Calculated properties

When the reaction Ni(iPr-dad)2(g) + 15/2 AlI3(g) → NiAl(s) + 13/2 AlI(g) + 6 C2H2(g) + 4 HCN(g) + 16 HI(g) (iPr-dad: 1,4-diisopropyl-1,4-diazabutadiene) is calculated with RPBE//rev-vdW-DF2 (remark: this method missed its lab check, putting depositions too far uphill), the ZPE-uncorrected reaction energy (electronic energies only) is 41.97 eV, the thermodynamic driving force as ΔG of reaction at 200 °C, each gas at 1 bar is 21.49 eV, the thermodynamic driving force as ΔG of reaction at 300 °C, each gas at 1 bar is 17.89 eV and the thermodynamic driving force as ΔG of reaction at 400 °C, each gas at 1 bar is 14.27 eV.
We ran DFT-LDA on Ba-doped Sr<sub>5</sub>Ti<sub>4</sub>O<sub>13</sub> (Ruddlesden-Popper phase, 2 Sr replaced per 2 formula units) (lowest arrangement found, stress-free, space group Aea2, the ideal Ruddlesden-Popper cell's axes a ≤ b) (remark: not checked against measurements; functionals disagree on whether it's polar; the cell is polar, so this may be a frozen ferroelectric's response; includes local shifts around the defects) and found that its ionic polarization P<sub>ion</sub> (nominal charges) is 1.1 μC/cm².
We ran DFT (PBEsol) on the band of the O-H stretch of OH bonded to Si (3 modes per cell) at the reacting site after the step O-H* + SiMe3(NMe2) → O-SiMe3* + HNMe2 on OH-functionalized Si(111) surface with one group bonded to each top-layer Si (1.2 nm² cell) (remark: not checked against measurements; an idealized termination; the product may have lower forms; rough, from few k-points) and found that its IR band intensity per simulation cell (sum over both field directions parallel to the surface) is 530 km/mol.
We ran RPBE on rescaled r²SCAN geometries on an interstitial Ar atom in OsAl (space group Pm-3m) (most stable site, Ar next to 4 Al and 2 Os, host Os displaced off the lattice sites, Ar taken from Ar gas) (remark: not checked against measurements; the small cell strains the interstitial, raising its energy) and found that its energy of solution ΔE<sub>sol</sub> (ZPE not included) is 12.38 eV and its solution energy including r2SCAN zero-point energy is 12.43 eV.
We ran r2SCAN meta-GGA on a Ga vacancy complexed with B replacing Ga in wurtzite gallium mononitride (space group P6<sub>3</sub>mc) (charge -1, C1 symmetry, atom: the defect's B, with 4 N as neighbours) and found that its single-atom spring constant k<sub>max</sub> along the stiffest direction with all other atoms clamped is 19.1 eV/Å², its on-site IFC (intermediate axis, other atoms fixed) is 16.0 eV/Å² and its smallest eigenvalue of the on-site force-constant matrix with all other atoms held fixed is 13.9 eV/Å².
We ran RPBE//r²SCAN+rVV10 on the reaction HCl(g) → Cl* + H* (dissociative adsorption) at two atoms of one trimer (bare As and bare As) on clean InAs(111)B-2×2 (1.92 nm² cell) (remark: r2SCAN+rVV10 missed its lab check on barriers; a lower path may exist) and found that its energy barrier measured from the adsorbed state is 1.18 eV, its E<sub>TS</sub> relative to separated reactants is 1.18 eV and its reverse activation energy is 0.05 eV.
We ran r2SCAN meta-GGA on an O atom (bonded to 3 In and 1 Ga; 3.65 Å from the defect) at an O vacancy holding one H (charge +1; as H on metal; the missing O was bonded to 4 In; nearest metals In at 2.0 Å, In at 2.3 Å, In at 2.4 Å, In at 2.5 Å and In at 3.3 Å) in amorphous In-Ga oxide (In:Ga = 2:1) (remark: not checked against measurements; a learned potential made the glass; includes a lasting rearrangement of the glass; without the cell's charged background, about 0.2 eV higher per unit of positive charge; with the core hole its sign may differ) and found that its initial-state chemical shift of the O 1s binding energy from its mean in the defect-free film is 0.05 eV and its initial-state O 1s core-level binding energy shift relative to the same atom in the defect-free structure is 0.01 eV.
When intact adsorbed InMe3 on amorphous Si2N2O with 1.7 NH2, 3.4 OH and 3.4 NH per nm² (coverage 0.85 per nm²) is calculated with r²SCAN on r²SCAN+rVV10 geometries (remark: one small patch, and a learned potential made the glass; the surface is metastable, as it has a lower form), the ΔE<sub>vac</sub> (adsorbate-covered minus adsorbate-free surface) is 0.28 eV.
We ran RPBE on the Mo adatom on the Mo/Si-terminated (110) surface of C11b MoSi<sub>2</sub> (ideal cut) (remark: the same calculation in r2SCAN missed its lab check on pure metals' adatoms; its lowest form is Mo on Si's site plus Si adatom; uses lower magnetic states in which it wasn't relaxed; this ideal face wouldn't be stable in equilibrium; may not be converged with the cell's size) and found that its activation energy for diffusion along [-110] (formation + migration), stoichiometric crystal at 300 °C is 3.47 eV and its Q<sub>⊥</sub> (E<sub>f</sub> + E<sub>m</sub>) for diffusion perpendicular to [-110], stoichiometric crystal at 300 °C is 3.35 eV.
When Hf replacing Zr complexed with Ga replacing Zr in monoclinic zirconium(IV) oxide (space group P2<sub>1</sub>/c) (charge 0, spin 1/2, about C1 symmetry, nucleus: Zr with 7 O at 2.05 to 2.29 Å, 2.29 Å from the atom with the most spin) is calculated with PBEsol on HSE06 geometries (remark: a lower, rearranged state exists; the isotropic part is numerically unsure by about 3 MHz; the isotropic part lacks core polarization), the isotropic ⁹¹Zr HFCC is 7.29 MHz.
When an interstitial Cu atom complexed with In replacing Hf in baddeleyite-type hafnium(IV) oxide (charge +1, spin 1/2, about C1 symmetry, nucleus: Cu with 4 O at 1.90 to 1.93 Å, 1 In at 2.51 Å and 1 Hf at 2.58 Å, part of the defect and with the most spin) is calculated with PBEsol on HSE06 geometries (remark: not checked against measurements), the nuclear quadrupole coupling constant e²qQ/h of ⁶³Cu is 8.12 MHz.
We ran harmonic transition-state theory on r²SCAN+rVV10//rev-vdW-DF2 on the reaction Ru(C2H5)Cp(CO)2* → Ru(cyclo[CCHCHCHCH])(C2H5)(CO)2* + H* on Ru(0001) precovered with 7.5 NH per nm² (1.59 nm² cell) (remark: the same calculation in rev-vdW-DF2 missed its lab check on clean surfaces' barriers; the layer has a lower arrangement that the search missed; may be too fast, as any rise to the separated fragments isn't counted) and found that its log10 k<sub>fwd</sub> (s⁻¹) at 200 °C is 8.9, its log10 k<sub>fwd</sub> (s⁻¹) at 300 °C is 9.5, its log10 k<sub>fwd</sub> (s⁻¹) at 400 °C is 9.9 and its log10 of the reactive sticking coefficient at 300 °C, neglecting site blocking by the layer is 0.0.
We ran collision-limit rate theory on CCSD(T)//ωB97X-D3(BJ) on the gas-phase redistribution reaction AlHF<sub>2</sub> + AlH<sub>3</sub> → 2 AlH<sub>2</sub>F (remark: not checked against measurements; no saddle was found, and the real rate may be far lower; the pair may be trapped as a complex) and found that its log10 k<sub>∞</sub> at 100 °C (upper limit, k<sub>∞</sub> in cm³ molecule⁻¹ s⁻¹) is -9.4, its log10 k<sub>∞</sub> at 200 °C (upper limit, k<sub>∞</sub> in cm³ molecule⁻¹ s⁻¹) is -9.4, its log10 k<sub>∞</sub> at 300 °C (upper limit, k<sub>∞</sub> in cm³ molecule⁻¹ s⁻¹) is -9.4 and its log10 k<sub>∞</sub> at 400 °C (upper limit, k<sub>∞</sub> in cm³ molecule⁻¹ s⁻¹) is -9.3.
When the fourth transition structure for aqueous-phase cleavage of Si-O in Si(OSiH<sub>3</sub>)F<sub>2</sub>-OSiH<sub>3</sub> by HF<sub>2</sub>⁻ ion, as a cluster model of SiO<sub>2</sub> (6 further explicit waters, etchant at 1 mol/L, associative path; at this point: Si-O breaks) is calculated with ωB97M-V/SMD//B3LYP-D4, the WBI(Si–O_leaving) is 0.07, the intrinsic atomic orbital (IAO) charge on the Si center is 2.02 e and the IAO partial charge of the leaving oxygen atom is -0.88 e.
We ran harmonic transition-state theory on rev-vdW-DF2 on the reaction Rh(CH2CHCH2)(CO)2* → Rh(CH2CHCH)(CO)2* + H* on Al/Rh-terminated RhAl(110) precovered with 2.0 CH2CHCH2 per nm² (1.01 nm² cell) (remark: this method missed its lab check on clean surfaces' barriers; may be too fast, as any rise to the separated fragments isn't counted) and found that its log10 k<sub>fwd</sub> (s⁻¹) at 200 °C is 4.3, its log10 k<sub>fwd</sub> (s⁻¹) at 300 °C is 5.9, its log10 k<sub>fwd</sub> (s⁻¹) at 400 °C is 7.1 and its log10 of the reactive sticking coefficient at 300 °C, neglecting site blocking by the layer is 0.0.
We ran r²SCAN+rVV10 on W(NtBu)2(NMe2)2 adsorbed on a free monolayer of WSe2 (coverage 0.66 per nm², intact) and found that its d<sub>min</sub>(H_ads···Se_surf), nonbonded is 2.93 Å.